Computed values

According to DFT-r2SCAN, Ba4Fe3ZrO12 (space group Im-3) has a volumetric mass density of 6.37 g cm⁻³, a formation energy ΔE_cp relative to the most competing phases of 42 meV per atom and a cohesion energy of 5.65 eV atom⁻¹.
At the DFT-r2SCAN level, monoclinic CsCd3AlTe5 (space group Cm) shows a volumetric mass density of 5.20 g cm⁻³, a formation energy ΔE_cp relative to the most competing phases of 67 meV per atom and a cohesion energy of 2.56 eV atom⁻¹.
According to DFT-HSE06, monoclinic Na5Sm2NbO8 (space group P2/m) has a volumetric mass density of 4.86 g cm⁻³ and a formation energy ΔE_cp relative to the most competing phases of 36 meV per atom.
According to r²SCAN+rVV10, ilmenite AgBiO3 has a volumetric mass density of 8.41 g cm⁻³, a formation energy ΔE_cp relative to the most competing phases of 72 meV per atom, a cohesion energy of 3.56 eV atom⁻¹ and a DOS at the Fermi level of 0.17 per eV per atom. When it is measured, the density is 8.18 g/cm³ (ilmenite-type, 296 K, from unit cell, neutron powder diffraction).